Formula  Symmetry  Case  Method  Remark  Result
gaseous AlMeCl2(NH2Me)  -  -  PBE0-D3(BJ)  -  r(Al-C) between the central atom and the ligand 1.944 angstrom; r(Al-Cl) between the central atom and the ligand 2.140 angstrom; r(Al-N) between the central atom and the ligand 2.010 angstrom; q_IAO of the central Al 1.02 e; net atomic charge of the central aluminum atom by Bader partitioning 2.40 e
HfCl4 on alpha-cristobalite SiO2(101) bearing 4.9 surface OCH3 groups per nm²  -  coverage 0.61 per nm², intact  CCSD(T)-corrected RPA+rSE//r²SCAN+rVV10  not checked against measurements; distant slab atoms move, so it may depend on the cell's size  ΔE_ads (negative means binding) -1.10 eV
TaN(001)–amorphous HfO2–TaN(001) junction  -  Ta atom (bonded to 6 N at 2.21 to 2.29 Å and 1 Ta at 2.75 Å; 2.2 Å into the electrode from the electrode's outer plane) in a stack  r²SCAN ΔSCF  atoms' shifts narrowly missed their lab check; one small model of the interface  shift in Ta 4f core-electron binding energy (CEBE) on going from TaF5 gas (vacuum-level zero) to the solid (Fermi-level zero) -12.16 eV; Ta 4f chemical shift from the mean binding energy in the electrode interior -0.40 eV
monoclinic hafnium oxide  P2_1/c, #14  C–Si defect pair (C_O–Si_Hf), charge +1, spin 1/2, on the O site with 4 Hf at a mean 2.20 Å, about C1 symmetry, nucleus: C with 1 O at 1.44 Å, 1 Si at 1.85 Å and 2 Hf at 2.37 to 2.75 Å, part of the defect and with the most spin  HSE06 hybrid DFT  this charge is never the stable one  smallest-magnitude principal component of the carbon-13 HFC tensor 30.4 MHz; middle principal component of the carbon-13 HFC tensor (ordered by magnitude) 35.3 MHz; principal ¹³C hyperfine coupling constant of largest magnitude 240 MHz; core-polarization contribution to the ¹³C isotropic hyperfine coupling constant -79.3 MHz